Task: estimate the HSE result for a freestanding sheet of CrOCl (uniaxially strained in-plane by +0.5%, normal to a shortest lattice vector).
Answer: calculated bandgap energy 3.41 eV

Q: What does GGA-PBEsol give for Cr4AlN3 (P63/mmc, hexagonal)?
A: The magnetic moment per atom is 0.78 μB/atom.